Computed values

crystal, space group, case, method, remark, result
ordered Mg0.25Hg0.75Te, "R3m, no. 160", "(11-20) facet, 4.6-Å-thick slab", PET-OMAD-S (machine-learned potential), -, surface energy per unit area 0.18 J m⁻²
MgInAlSe4, I-4, "Ge substituting for Al, 1 in 8", PBEsol, "doubtful: the moment doesn't fit the electron count, so bands are partly filled on this k-mesh", net spin magnetization integrated over the cell 0.750 μB; maximum local spin moment 0.129 μB